Simulation summary

Task: estimate the ωB97M-V//ωB97X-D3(BJ) result for gaseous NiCl(OH2) (name: aquachloronickel) (remark: not checked against measurements; a ground state's spin is unsure).
Answer: adiabatic electron affinity for forming the anion as weakly bound fragments 0.62 eV

Q: What does CCSD(T)//ωB97X-D3(BJ) give for gaseous SeH(iPr) (name: hydrido(isopropyl)selenium) (remark: not checked against measurements; the ion is at best metastable)?
A: The adiabatic electron affinity for forming the anion as weakly bound fragments is -0.26 eV.

Q: What does ωB97M-V//ωB97X-D3(BJ) give for gaseous ZnMe(NMe3) (name: methyl(trimethylamine)zinc) (remark: not checked against measurements)?
A: The adiabatic electron affinity for forming the anion as weakly bound fragments is 0.59 eV.

Task: estimate the ωB97M-V//ωB97X-D3(BJ) result for gaseous W(CO)3(PF3) (name: tricarbonyl(trifluorophosphine)tungsten) (remark: not checked against measurements).
Answer: adiabatic electron affinity (EA_a) 2.05 eV

Q: What does B2GP-PLYP-D3(BJ)//ωB97X-D3(BJ) give for gaseous Zr(NMe2)(OH)2 (name: (dimethylamido)dihydroxozirconium) (remark: not checked against measurements; more diffuse functions might bind the anion more)?
A: The adiabatic electron affinity (EA_a) is 0.27 eV and the anion VDE is 0.29 eV.

Q: What does B2GP-PLYP-D3(BJ)//ωB97X-D3(BJ) give for gaseous NbS (name: niobium monosulfide) (remark: not checked against measurements; a ground state's spin is unsure)?
A: The adiabatic electron affinity (EA_a) is 1.07 eV and the anion VDE is 1.09 eV.

Task: estimate the ωB97M-V//ωB97X-D3(BJ) result for gaseous CH2FC (remark: not checked against measurements).
Answer: adiabatic electron affinity for forming the anion as weakly bound fragments 4.50 eV

Task: estimate the B2GP-PLYP-D3(BJ)//ωB97X-D3(BJ) result for gaseous RhCp(CO)(PMe3) (name: carbonyl(cyclopentadienyl)(trimethylphosphine)rhodium) (remark: not checked against measurements; the ion is at best metastable; a dipole-bound anion wouldn't show in this basis).
Answer: adiabatic electron affinity (EA_a) -0.11 eV

Task: estimate the B2GP-PLYP-D3(BJ)//ωB97X-D3(BJ) result for gaseous Zn(OH)(iPr-amd) (name: (N,N'-diisopropylacetamidinato)(hydroxo)zinc) (remark: not checked against measurements; the ion is at best metastable; a dipole-bound anion wouldn't show in this basis).
Answer: adiabatic electron affinity (EA_a) -0.24 eV

Q: What does PBE0-D3(BJ)//ωB97X-D3(BJ) give for gaseous TiCpF (name: (cyclopentadienyl)fluorotitanium) (remark: not checked against measurements; a ground state's spin is unsure)?
A: The adiabatic electron affinity (EA_a) is 0.49 eV and the anion VDE is 0.50 eV.

Task: estimate the PBE0-D3(BJ)//ωB97X-D3(BJ) result for gaseous GeMe3(O2CH) (name: (formato)trimethylgermane) (remark: not checked against measurements; the ion is at best metastable).
Answer: adiabatic electron affinity for forming the anion as weakly bound fragments -0.52 eV and anion vertical detachment energy (anion consists of loosely bound fragments) 3.02 eV

Task: estimate the ωB97M-V//ωB97X-D3(BJ) result for gaseous GeMe2(SiCl3) (name: dimethyl(trichlorosilyl)germanium) (remark: not checked against measurements).
Answer: adiabatic electron affinity (EA_a) 2.42 eV

Task: estimate the ωB97M-V//ωB97X-D3(BJ) result for gaseous CoMe(CO) (name: carbonyl(methyl)cobalt) (remark: not checked against measurements; the double hybrid and the other functionals disagree; spin-contaminated).
Answer: adiabatic electron affinity (EA_a) 1.04 eV and anion VDE 1.25 eV

Task: estimate the CCSD(T)//ωB97X-D3(BJ) result for gaseous SiH3(Me-amd) (name: (N,N'-dimethylacetamidinato)silane) (remark: not checked against measurements; the ion is at best metastable; a dipole-bound anion wouldn't show in this basis).
Answer: adiabatic electron affinity (EA_a) -0.71 eV

Q: What does ωB97M-V//ωB97X-D3(BJ) give for gaseous Si(CH2Ph)Cl3 (name: (benzyl)trichlorosilane)?
A: The adiabatic electron affinity (EA_a) is 0.40 eV.

Task: estimate the B2GP-PLYP-D3(BJ)//ωB97X-D3(BJ) result for gaseous CF3I (name: trifluoroiodomethane) (remark: not checked against measurements).
Answer: adiabatic electron affinity (EA_a) 1.24 eV

Q: What does PBE0-D3(BJ)//ωB97X-D3(BJ) give for gaseous Ni(dmap) (name: (1-dimethylamino-2-propoxo)nickel) (remark: not checked against measurements; a ground state's spin is unsure)?
A: The adiabatic electron affinity (EA_a) is 0.39 eV and the anion VDE is 0.54 eV.

Q: What does ωB97M-V//ωB97X-D3(BJ) give for gaseous AlMe(OH)2 (name: dihydroxo(methyl)aluminium) (remark: not checked against measurements; the ion is at best metastable)?
A: The adiabatic electron affinity (EA_a) is -0.18 eV and the anion VDE is 0.59 eV.

Task: estimate the B2GP-PLYP-D3(BJ)//ωB97X-D3(BJ) result for gaseous CHFClBr (name: bromochlorofluoromethane) (remark: not checked against measurements).
Answer: adiabatic electron affinity for forming the anion as weakly bound fragments 1.08 eV

Q: What does ωB97M-V//ωB97X-D3(BJ) give for gaseous LaCl(NHMe) (name: chloro(methylamido)lanthanum) (remark: not checked against measurements)?
A: The adiabatic electron affinity (EA_a) is 0.92 eV.

Q: What does B2GP-PLYP-D3(BJ)//ωB97X-D3(BJ) give for gaseous Ti(SH)2 (name: bis(sulfanyl)titanium) (remark: not checked against measurements; a ground state's spin is unsure; spin-contaminated)?
A: The adiabatic electron affinity (EA_a) is 1.18 eV.

Q: What does B2GP-PLYP-D3(BJ)//ωB97X-D3(BJ) give for gaseous CH2FO (name: fluoromethoxy radical)?
A: The adiabatic electron affinity (EA_a) is 2.52 eV.

Task: estimate the ωB97M-V//ωB97X-D3(BJ) result for gaseous AlH2(C2H4) (name: (ethylene)dihydridoaluminium) (remark: not checked against measurements).
Answer: adiabatic electron affinity (EA_a) 1.46 eV

Task: estimate the ωB97M-V//ωB97X-D3(BJ) result for gaseous GeH(NHMe2) (name: (dimethylamine)hydridogermanium) (remark: not checked against measurements).
Answer: adiabatic electron affinity for forming the anion as weakly bound fragments 0.32 eV